Computed values

Compound & System & Method & Remark & ΔBE(Zn 2p3/2) vs. the substrate peak [eV] \\
\hline
amorphous InGaZnO4 bearing 6.9 OH groups per square nanometer & surface Zn atom (bonded to 4 O, and to O of the adsorbate; 2.5 Å below the adsorbate-free surface's top heavy atom) beside reacted CO2 (turned into CHO3 (with OH from the slab, on In and Zn)), at a coverage of 0.86/nm² & HSE06 ΔSCF on r²SCAN+rVV10 geometries & its lab check passed, but had no case like this; one small patch, and a learned potential made the glass; the surface is metastable, as it has a lower form; other products may be lower & 0.17 \\